Calculated properties

| compound | space group | functional | energy of formation [eV/atom] |
|---|---|---|---|
| MgZnPt2Sr | I-4m2 | optPBE-vdW | -0.82 |